Calculated properties

With PBEsol, we obtain for S-site P in Ag3VSSe3 (R3m, #160) (substitution level 1/4) (remark: doubtful) a substitution energy of 1.34 eV. Calculations on a neutral C-on-N antisite (site 2 of 3) in Hf6CN5 (R-3) (48-atom cell, from the pure elements) with PBEsol yield a formation energy of 2.12 eV. With PET-MAD-S 1.6 (machine-learned potential), we obtain for Mg3Au2In (P4/mmm) a shear modulus (Hill average) of 18.39 GPa, a Young's modulus (Hill average) of 50.31 GPa, an elastic constant C11 of 82.73 GPa, an elastic constant C12 of 57.05 GPa, an elastic constant C13 of 58.77 GPa and an elastic constant C33 of 64.62 GPa. With PET-MAD-S 1.6 (machine-learned potential), we obtain for a (110)-oriented surface of Ir3PtAl4 (P4/mmm, #123) (10.3 Å slab) a surface energy of 2.14 J/m². With EAM (force field), we obtain for Fe4Co5 (I4/mmm) a shear modulus (Hill average) of 66.16 GPa, a Young's modulus (Hill average) of 177.8 GPa, an elastic constant C11 of 220.1 GPa, an elastic constant C12 of 176.2 GPa, an elastic constant C13 of 173.5 GPa and an elastic constant C33 of 219.3 GPa. With PET-MAD-S 1.6 (machine-learned potential), we obtain for a neutral As-site vacancy (site 1 of 2) in Y6As3TeS2 (C2/m, #12) (36-atom cell, μ_i = μ_i(pure element)) a formation energy of 3.68 eV. With r2SCAN, we obtain for Sc4SnBiN2 (P-6m2) a lattice constant a of 3.339 Å and a lattice constant c of 14.36 Å. With OFR2, we obtain for Sc3AuO (I4/mcm, #140) a density of states within about 0.4 eV of the Fermi level of 0.419 states/eV per atom. Calculations on Cu substituting for Fe (site 1 of 4) in ScTi3Fe8 (R3m) (1 in 24) with PBEsol (remark: doubtful) yield a substitution energy of 0.59 eV. With HSE06, we obtain for ordered Ba0.25Sr0.75O2 (Immm, #71) a calculated band gap of 4.35 eV. Calculations on a (010)-oriented surface of ZrTiN (C2/m, #12) (4.7 Å slab) with r²SCAN+rVV10 yield a density of states within about 0.2 eV of the Fermi level of 0.748 states/eV per atom. With PBEsol, we obtain for a (100)-oriented surface of UFeAs2 (P4/nmm, #129) (5.9 Å slab) a density of states within about 0.2 eV of the Fermi level of 1.750 states/eV per atom and a spin polarisation near the Fermi level of 58.03 %. With r²SCAN+SOC, we obtain for a neutral Ba vacancy (next to 3 Rh) in Ba8Rh3Ag (R-3m) (24-atom cell) a density of states within about 0.4 eV of the Fermi level of 0.658 states/eV per atom. With LDA, we obtain for La2BiO2 (I4/mmm, #139) a density of states within about 0.4 eV of the Fermi level of 0.161 states/eV per atom. Calculations on a neutral Rh vacancy in RhCo2Al4 (R-3m) (28-atom cell) with r2SCAN yield a density of states within about 0.4 eV of the Fermi level of 0.606 states/eV per atom. Calculations on LaYSi2 (Amm2, #38) with r²SCAN+D3(BJ) yield a density of states within about 0.4 eV of the Fermi level of 0.604 states/eV per atom and an energy of mixing from LaSi and YSi in the Cmcm structure of 41.85 meV/atom. With DD-r²SCANH, we obtain for Mg-site Ag in α-PbO2-type magnesium fluoride (substitution level 1/8) a calculated gap between filled and empty levels of 7.114 eV, a net spin moment of the cell of 1 μB and a largest spin moment on one atom of 0.787 μB. With r²SCAN+D3(BJ)-ATM, we obtain for a (010)-oriented surface of Mg5VO6 (C2/m, #12) (4.5 Å slab) a magnetic moment of 0.18 μB per atom. Calculations on ScNbB3 (Cmcm, #63) with PET-MAD-S 1.6 (machine-learned potential) yield a bulk modulus of 195 GPa. With PBEsol, we obtain for a film, in (110) orientation, of Ti2CO (around 8 angstroms thick, outermost titanium swapped out for manganese) a calculated band gap of 0.00 eV. With r2SCAN, we obtain for a (11-20)-oriented surface of Ti3NiS6 (R-3, #148) (11.5 Å slab) a mean distance to the nearest neighbour of 2.329 Å, a distance between the film's outermost nuclei of 11.26 Å and a shortest distance between two atoms of 2.285 Å. Calculations on the (100) surface of CaTiN2 (Pmmn) (3.6 Å film) with optB88-vdW (remark: doubtful: it includes the strain energy of another functional's geometry) yield a surface energy of 1.30 J/m². With HSE06, we obtain for Bi-site Pb in BiVO4 (bismuth vanadate) (C2, #5) (substitution level 1/4) a lattice constant a of 7.991 Å, a lattice constant b of 5.901 Å, a lattice constant c of 5.379 Å, a mean distance from the doped site to its 4 nearest neighbours of 2.195 Å and a change in volume per atom of 4.426 %. Calculations on SrCa3Ir2Rh6 (R3m) with PET-OMAD-S (machine-learned potential) yield a shear modulus (Hill average) of 53.81 GPa, a Young's modulus (Hill average) of 143.1 GPa, a highest zone-centre vibration of the computed cell of 254.9 cm⁻¹, an energy of mixing from Ca2IrRh3 and Sr2IrRh3 in the R-3m structure of 4.751 meV/atom, a Poisson's ratio (Hill average) of 0.330 and a longitudinal speed of sound in a polycrystal of 4.712 km/s.